First-principles data

PBEsol+DMFT gives a (10-11)-oriented ZrMn6Ge6 surface in P6/mmm (3.8 Å film) a largest lasting moment of a d shell in the paramagnet of 2.890 μB and a largest instantaneous moment of a d shell of 3.214 μB.
r²SCAN+SOC gives a (001)-oriented La2Pd2Au3 surface in C2/m (20.1 Å film) a surface energy of 1.19 J/m².
hybrid DFT (HSE06) gives Sn substituting for Si (site 1 of 6) in GeSi6C in Pmm2 (1 in 48) a density of states within about 0.4 eV of the Fermi level of 0.036 states/eV per atom.
r²SCAN+rVV10 predicts that Pd5AgZn4 in P4/mmm has a density of states within about 0.2 eV of the Fermi level of 0.227 states/eV per atom.
N12 predicts that a (110)-oriented Sr5AgZn4 surface in P4/mmm (5.4 Å film) (remark: doubtful: it includes the strain energy of another functional's geometry) has a surface energy of 0.54 J/m².
PET-OMat-S (machine-learned potential) predicts that a substitutional Hf impurity at the Mg site (HfMg) in B1 MgSe (1 in 16) has a substitution energy of 1.80 eV.
DFT (r2SCAN) gives a substitutional Ge impurity at the Sn site (GeSn) in Ga2SnBi2 in I4/mmm (1 in 5) a substitution energy of 0.34 eV.
Measurements on Si0.8Ge0.2 (alloy, amorphous) find an optical gap of 1.62 eV (film, hydrogenated (a-Si1-xGex:H), glow discharge). hybrid DFT (HSE06) predicts that GeSi4 in I-4m2 has a calculated widest gap near the Fermi level of 1.059 eV and a calculated gap between filled and empty levels of 1.059 eV.
DFT (r2SCAN) gives a substitutional Mn impurity at the Mg site (MnMg) in MgSc3S in Pm-3m (1 in 8) (remark: doubtful: it includes the strain energy of another functional's geometry) a substitution energy of 0.81 eV.
HISS+SOC predicts that InSnI3 in C2/m has a calculated smallest direct gap of 2.126 eV and a hole mass (harmonic mean over directions) of 0.488 m_e.
DFT-PBEsol gives neutral antisite In on the Pt sublattice (InPt) in Sc4PtIn3 in P4/mmm (32-atom cell, from the pure elements) a formation energy of 1.77 eV.
DFT-PBEsol gives a neutral B interstitial in Zr2Sn in I4/mcm (24-atom cell, Zr-rich) a formation energy of 0.90 eV.
DFT (r2SCAN) gives a (010)-oriented Be2ZnSe3 surface in Cc (11.3 Å film) an electron affinity of 3.03 eV.
DFT (r2SCAN) predicts that a substitutional Sn impurity at the W site (SnW) in WRh3 in P6_3/mmc (25% Sn) has a density of states within about 0.4 eV of the Fermi level of 0.729 states/eV per atom.
hybrid DFT (HSE06) gives Hf4Co2Ni2Si5Ge3 in Cm a formation energy of -0.48 eV per atom.
hybrid DFT (HSE06) predicts that Sn2Te3 in R-3m has a calculated band gap of 0.00 eV.
PET-OMat-S (machine-learned potential) gives Y8CoIr3Pd2 in Pm a shear modulus (Hill average) of 30.61 GPa, a Young's modulus (Hill average) of 82.21 GPa, a highest zone-centre vibration of the computed cell of 205.3 cm⁻¹, an energy of mixing from Y4Ir2Pd and Y4Co2Pd in the R-3m structure of 0.429 meV/atom, a Poisson's ratio (Hill average) of 0.343 and a longitudinal speed of sound in a polycrystal of 3.973 km/s.
MACE-MPA-0 (machine-learned potential) predicts that PtSbSe in P213 has a volume of 21.5 Å³ per atom.
SCAN+rVV10 gives a (100)-oriented In2AlPAs2 surface in I-4m2 (4.2 Å film) an ionization energy of 5.46 eV.
MACE-MPA-0 (machine-learned potential) gives a substitutional Ni impurity at the Au site (NiAu) in Ba2Au in P-3m1 (1 in 9) a substitution energy of 1.67 eV.
MACE-MPA-0 (machine-learned potential) predicts that a neutral La vacancy (VLa) in LaInO3 in P2_1/m (30-atom cell, from the pure elements) has a formation energy of 12.10 eV.
DFT-PBEsol gives a substitutional Ge impurity at the As site (GeAs) (site 4 of 5) in In3GaAs4 in Amm2 (1 in 16) a substitution energy of 1.12 eV.
GW (G₀W₀@r²SCAN) gives a (010)-oriented InAlPSb surface in Cc (4.2 Å film) a calculated smallest direct gap of 3.228 eV.
DFT (r2SCAN) gives Hf3Zr3ZnBi2 in P31m a density of states within about 0.4 eV of the Fermi level of 0.542 states/eV per atom.
DFT-PBEsol gives a (110)-oriented ZrTi4Fe5 surface in P4/mmm (6.3 Å film) a magnetic moment of 0.22 μB per atom.
hybrid DFT (HSE06) predicts that Sr2LaFeO6 in Fm-3m (remark: not the ground state) has an elastic constant C11 of 274.4 GPa, an elastic constant C12 of 70.37 GPa and a largest spin moment on one atom of 2.890 μB.
DFT (r2SCAN) predicts that a substitutional Ru impurity at the Ir site (RuIr) in Hf2ZrIrN in Cmcm (1 in 6) has a lattice constant a of 3.251 Å, a lattice constant b of 11.49 Å, a lattice constant c of 8.835 Å, a mean distance from the doped site to its 6 nearest neighbours of 2.729 Å and a change in volume per atom of -0.193 %.
DFT (r2SCAN) gives Mo substituting for Ti in Ti2TaNbCo12 in P4/mmm (1 in 4) a substitution energy of 0.83 eV.
DFT-PBEsol predicts that a neutral F vacancy (VF) in LaSF in P6_3/mmc (24-atom cell) has a mean outward shift of the defect site's first shell of neighbours of 0.043 Å and a largest shift of a host atom of 0.086 Å.
sX-LDA predicts that SmRhO3 in Pnma has a magnetic moment of 1.00 μB per atom.
HISS predicts that a (110)-oriented Ta3Ag2 surface in I4/mmm (4.7 Å film) has a work function of 4.36 eV.
r²SCAN+D3(BJ) gives Hf4VS8Se2 in Cm a formation energy of -1.63 eV per atom.